{"compound": "Sc3GaN2", "space_group": "P6_3/mmc, No. 194", "method": "PBEsol", "resistivity at 300 K of a square wire 8 nm wide [μΩ cm]": 32.1}
{"compound": "Th3P4-type La3S4", "method": "PBEsol", "resistivity at 300 K of a square wire 8 nm wide [μΩ cm]": 261.0}
{"compound": "Ti5CN4", "space_group": "R-3m, No. 166", "method": "PBEsol", "resistivity at 300 K of a square wire 8 nm wide [μΩ cm]": 25.2}
{"compound": "Mg2Cu3Si", "space_group": "P6_3/mmc, No. 194", "method": "PBEsol", "resistivity at 300 K of a square wire 8 nm wide [μΩ cm]": 12.2}
{"compound": "Ti2Pd3Pt3", "space_group": "P6_3/mmc, No. 194", "method": "PBEsol", "resistivity at 300 K of a square wire 8 nm wide [μΩ cm]": 36.6}
{"compound": "Li3Cu2Zn4", "space_group": "P-3m1, No. 164", "method": "PBEsol", "resistivity at 300 K of a square wire 8 nm wide [μΩ cm]": 14.2}
{"compound": "YTe3", "space_group": "Cmcm", "method": "PBEsol", "resistivity at 300 K of a square wire 8 nm wide [μΩ cm]": 29.1}
{"compound": "Sc3Ir3Ge2B", "space_group": "P-62m, No. 189", "method": "PBEsol", "resistivity at 300 K of a square wire 8 nm wide [μΩ cm]": 10.4}
{"compound": "PaCu2In", "space_group": "Fm-3m, No. 225", "method": "PBEsol", "resistivity at 300 K of a square wire 8 nm wide [μΩ cm]": 24.8}
{"compound": "YZr2N3", "space_group": "P-3m1, No. 164", "method": "PBEsol", "resistivity at 300 K of a square wire 8 nm wide [μΩ cm]": 26.3}
{"compound": "rock-salt YAs", "space_group": "Fm-3m, No. 225", "method": "PBEsol", "resistivity at 300 K of a square wire 8 nm wide [μΩ cm]": 70.1}
{"compound": "Zr2InC MAX phase", "space_group": "P63/mmc", "method": "PBEsol", "resistivity at 300 K of a square wire 8 nm wide [μΩ cm]": 21.0}
{"compound": "V4C3", "space_group": "Cmmm, No. 65", "method": "PBEsol", "resistivity at 300 K of a square wire 8 nm wide [μΩ cm]": 23.2}
{"compound": "Ca5ScO6", "space_group": "C2/m, No. 12", "method": "PBEsol", "resistivity at 300 K of a square wire 8 nm wide [μΩ cm]": 54.2}
{"compound": "LiBa2Rh", "space_group": "R3m, No. 160", "method": "PBEsol", "resistivity at 300 K of a square wire 8 nm wide [μΩ cm]": 96.1}
{"compound": "Y4Al2O", "space_group": "I4/mmm, No. 139", "method": "PBEsol", "resistivity at 300 K of a square wire 8 nm wide [μΩ cm]": 118.3}
{"compound": "La3AsS2", "space_group": "Immm", "method": "PBEsol", "resistivity at 300 K of a square wire 8 nm wide [μΩ cm]": 30.2}
{"compound": "BiPtSe", "space_group": "P2_13, No. 198", "method": "PBEsol", "resistivity at 300 K of a square wire 8 nm wide [μΩ cm]": 76.7}
{"compound": "Ti10Ga3As3", "space_group": "P-62m, No. 189", "method": "PBEsol", "resistivity at 300 K of a square wire 8 nm wide [μΩ cm]": 49.9}
{"compound": "LiPd", "space_group": "P-6m2, No. 187", "method": "PBEsol", "resistivity at 300 K of a square wire 8 nm wide [μΩ cm]": 7.8}
{"compound": "Ti4MoN4", "space_group": "I4/m, No. 87", "method": "PBEsol", "resistivity at 300 K of a square wire 8 nm wide [μΩ cm]": 32.8}
{"compound": "LaCuSi", "space_group": "P6_3/mmc, No. 194", "method": "PBEsol", "resistivity at 300 K of a square wire 8 nm wide [μΩ cm]": 61.3}
{"compound": "LiMg3Pb2", "space_group": "Pn-3m, No. 224", "method": "PBEsol", "resistivity at 300 K of a square wire 8 nm wide [μΩ cm]": 64.1}
{"compound": "TiO", "space_group": "P-62m, No. 189", "method": "PBEsol", "resistivity at 300 K of a square wire 8 nm wide [μΩ cm]": 56.1}